DFT results

SnRbCsClI5 [Imm2, orthorhombic]
functional: GGA-PBEsol
mean distance from Rb to its 12 nearest neighbours: 4.030 Å